Simulation summary

Crystal & Case & Method & Remark & Result \\
\hline
surface-hydroxylated m-HfO2(001) (7.6 OH_br/nm²) & surface O atom (bonded to 2 Hf, and to Al of the adsorbate; 0.2 Å below the adsorbate-free surface's top heavy atom) beside the adsorbed product of the step O-H* + AlCl3 → O-AlCl2* + HCl, adsorbed at a surface density of 0.95 × 10¹⁴ per cm² & r²SCAN on r²SCAN+rVV10 geometries & the product may have lower forms & Bader charge of O (ground state) -1.42 e; Bader charge of O (with the core hole, counting its charge) -0.84 e \\
H transfer from adsorbed HCOOH to the surface, leaving adsorbed COOH, on Ir(111) already bearing 1.9 MeCp ligands per square nanometer & lateral cell area: 1.61 nm² & rev-vdW-DF2 & - & C-H distance in the transition state (breaking bond) 1.18 Å; magnitude of the transition state's imaginary frequency (rigid slab) 62 cm-1; net Bader charge on the adsorbate in the transition state -0.47 e; zero-point correction to the forward barrier -0.04 eV \\
Hf0.75Zr0.25O2 (polar orthorhombic Pca2₁) doped with Mg on 6.25% of the cation sublattice and charge-balanced by vacancies on 3.12% of O sites & stress-free, Hf23Zr7Mg2O62 SQS supercell, one configuration & LDA & - & mean static permittivity (at fixed strain) 21.9; static permittivity along the long axis a (at fixed strain) 19.2; static permittivity along b (at fixed strain) 22.9; static permittivity along the polar axis c (at fixed strain) 23.6 \\
rutile (titanium dioxide) & point defect Co_Ti, charge -1, spin 2, about D2h symmetry, nucleus: O with 3 Ti at 1.94 to 1.99 Å, 4.5 Å from the atom with the most spin, mean of 2 alike & DD-PBE0 on HSE06 geometries & the ground state is unsure; the sign means little, as η is near 1 & quadrupole coupling eQVzz/h of ¹⁷O 1.49 MHz \\